a-InGaZnO₄ (cooling rate 3 K/ps), O atom (bonded to 2 Ga and 1 Zn; 3.80 Å from the defect) at interstitial H (charge +1; as a hydroxyl; nearest metals Zn at 2.4 Å, In at 2.6 Å, In at 2.7 Å, In at 2.8 Å and In at 2.8 Å)
functional: HSE06 on r2SCAN geometries
remark: such values missed their lab check; a learned potential made the glass; the sign means little, as η is near 1
C_Q (e²qQ/h) of ¹⁷O: 2.70 MHz